Calculated properties

formula  symmetry  functional  remark  γ_surf [J m⁻²]
orthorhombic LaAsTe (1 1 2)  Pnma  DFT-r2SCAN  -  0.7
orthorhombic Ti₃SiO (1 3 0)  Cmcm  r2SCAN+rVV10  -  1.8
orthorhombic CsLaZnTe₃ (0 4 1)  Cmcm  r2SCAN+rVV10  -  0.4
monoclinic Be₂Ge₂AsP₃ (2 0 -1)  C2  DFT-r2SCAN  -  1.1
hexagonal Cs₆K₇ (10-11)  P6₃/mmc  r2SCAN+rVV10  -  0.1
tetragonal Pr₂O₂Te (0 0 1)  I4/mmm  DFT-r2SCAN  may be polar  1.6
hexagonal ordered Hf₀.₇₅Zr₀.₁₂₅Ti₀.₁₂₅ (0001)  P-6m2  DFT-r2SCAN  -  1.9
cubic Sr₄SiAs₄ (1 0 0)  P-43n  r2SCAN+rVV10  may be polar  0.7